Calculations on monoclinic MgFeF4 in C2/c, no. 15 with GGA-PBEsol yield a bulk modulus B0 of 89 GPa.
Calculations on the (100) tetragonal ordered In0.8Al0.2As surface in I-4, no. 82 (14.2 Å thick) with r²SCAN+rVV10 yield an E_vac − E_VBM of 4.86 eV.
Calculations on the (010) surface of Cs2TlAs in Amm2 (11.2 Å film) with HLE16 yield a theoretical energy band gap of 0.58 eV.
With HSE, we obtain for a Ti-on-In substitution (site 3 of 7) in monoclinic In7AlP2Sb6 in Pm, no. 6 (site fraction 1/14) a theoretical width of the largest electronic gap close to EF of 0.286 eV, a theoretical energy gap between occupied and unoccupied states of 0.286 eV, a total magnetization of the cell of 1 μB and a highest spin moment of any atom of 0.913 μB.
Calculations on hexagonal TaMoN2 in P-6m2, no. 187 with HSE yield a density of states N(E) averaged over approximately EF ± 0.2 eV of 0.297 states/eV per atom.
Calculations on the (010) monoclinic IrBiSe surface in P21/c, no. 14 (9.5 Å thick) with BEEF-vdW (remark: doubtful: it includes the strain energy of another functional's geometry) yield a surface energy γ of 0.90 J m-2.
Calculations on a neutral Ti vacancy in HfTiN2 in I41/amd (32-atom cell) with revTPSS yield a density of states N(E) averaged over approximately EF ± 0.4 eV of 0.349 states/eV per atom.
With HSE, we obtain for the (001) surface of BaHfS3 in Pnma (13.8 Å film) a theoretical energy band gap of 2.00 eV.
Calculations on Ti3Rh2Pt2 in C2/m with r²SCAN+rVV10 yield a density of states N(E) averaged over approximately EF ± 0.4 eV of 0.742 states/eV per atom.
With HSE, we obtain for a neutral H vacancy (12-fold site) in tetragonal Ba2CdH6 in I4/mmm, no. 139 (45-site supercell, all Δμ = 0 relative to the elemental phases) (remark: doubtful: it includes the strain energy of another functional's geometry) a defect formation enthalpy ΔHf of 1.12 eV.
With GGA-PBEsol, we obtain for tetragonal CrPd8 in I4/mmm, no. 139 (remark: not the ground state) a V/N of 14.3 A^3/atom.
With GGA-PBEsol, we obtain for the (11-20) hexagonal TaFeB4 surface in P6/mmm, no. 191 (6.2 Å thick) a density of states N(E) averaged over approximately EF ± 0.2 eV of 0.533 states/eV per atom, a DOS spin polarization near EF of -21.15 % and a highest spin moment of any atom of 0.911 μB.
With PET-OMAD-S (machine-learned potential), we obtain for the (110) cubic Ca2PdAu surface in Fm-3m, no. 225 (12.5 Å thick) a surface energy γ of 0.66 J m-2.
With r²SCAN, we obtain for a neutral In vacancy (site 2 of 4) in monoclinic In4Al3AsSb6 in Cm, no. 8 (42-site supercell, all Δμ = 0 relative to the elemental phases) (remark: doubtful: it includes the strain energy of another functional's geometry) a defect formation enthalpy ΔHf of 2.51 eV.
With PBEsol+D3(BJ), we obtain for an As-on-N substitution in rhombohedral Ga3AlN3P in R3m, no. 160 (16.7% As doping) a theoretical energy gap between occupied and unoccupied states of 0.000 eV.
Calculations on orthorhombic Mg2PdO4 in Imma, no. 74 with LDA yield a theoretical width of the largest electronic gap close to EF of 0.580 eV and a theoretical energy gap between occupied and unoccupied states of 0.580 eV.
With HSE, we obtain for a N-on-O substitution in cubic Ba2UNiO6 in Fm-3m, no. 225 (site fraction 1/18) a theoretical energy gap between occupied and unoccupied states of 1.084 eV, a total magnetization of the cell of 5 μB and a highest spin moment of any atom of 1.697 μB.
Calculations on rhombohedral CdPb3Ta4O14 in R-3m, no. 166 with HSE yield a V/N of 13.7 A^3/atom.
With AM05, we obtain for tetragonal Pt9InSn2 in P4/mmm, no. 123 a density of states N(E) averaged over approximately EF ± 0.4 eV of 0.458 states/eV per atom.
Calculations on neutral antisite Al on the Zr sublattice in tetragonal ZrTa2Al4 in I4/mmm, no. 139 (28-site supercell, all Δμ = 0 relative to the elemental phases) with BLYP (remark: doubtful: it includes the strain energy of another functional's geometry) yield a defect formation enthalpy ΔHf of 2.53 eV.
Calculations on a Cl-on-S substitution (site 4 of 4) in monoclinic Zr2TiVS8 in P2/m, no. 10 (site fraction 1/16) with HSE06+D3(BJ) yield a density of states N(E) averaged over approximately EF ± 0.4 eV of 0.011 states/eV per atom, a total magnetization of the cell of 3 μB and a highest spin moment of any atom of 1.784 μB.
Calculations on Fe substituting for Ni (site 2 of 6) in Ni6Au2Cu2In5 in P3m1 (1 in 18) with SevenNet-0 (machine-learned potential) yield a substitutional energy of 0.83 eV.
Calculations on tetragonal Ba4Ti4P7N in I-42m, no. 121 with r²SCAN yield a ΔHf of -1.25 eV atom⁻¹.
Calculations on a Ga-on-Al substitution (site 2 of 3) in tetragonal TaIr4Al5 in P4/mmm, no. 123 (site fraction 1/20) with LDA yield a density of states N(E) averaged over approximately EF ± 0.4 eV of 0.280 states/eV per atom.
With LDA (VWN), we obtain for cubic Ta3V5Mo4Os4 in P-43m, no. 215 (remark: doubtful: it includes the strain energy of another functional's geometry) an E_mix (ref. Ta2MoOs and V2MoOs, both Fm-3m) of 43.06 meV atom⁻¹.
With HSE12s, we obtain for a Ga-on-Al substitution (next to 8 Al, 2 Cu and 2 Ti) in tetragonal TiAgCuAl9 in P4mm, no. 99 (site fraction 1/36) a density of states N(E) averaged over approximately EF ± 0.4 eV of 0.332 states/eV per atom.
With HSE, we obtain for a Hg-on-Zn substitution (site 1 of 3) in tetragonal SrZn11 in I41/amd, no. 141 (site fraction 1/22) a substitutional energy of 0.03 eV.
With MS0, we obtain for the (100) orthorhombic MgCdZn3Te5 surface in Imm2, no. 44 (4.4 Å thick) an E_vac − E_CBM of 3.17 eV.
With QSGW, we obtain for monoclinic Zn3BiI3 in Pm, no. 6 a theoretical energy band gap of 1.72 eV.
Calculations on a neutral Ti vacancy in Ti2Al5 in I4/mmm (35-atom cell, Ti-rich) with WC (remark: doubtful: it includes the strain energy of another functional's geometry) yield a defect formation enthalpy ΔHf of 2.06 eV.
Calculations on cubic Mg4Bi3 in I-43d, no. 220 with BEEF-vdW yield a density of states N(E) averaged over approximately EF ± 0.4 eV of 0.520 states/eV per atom.
With HSE06+D3(BJ), we obtain for monoclinic CuH6N2Br in C2/c, no. 15 a theoretical width of the largest electronic gap close to EF of 3.573 eV and a theoretical energy gap between occupied and unoccupied states of 3.573 eV.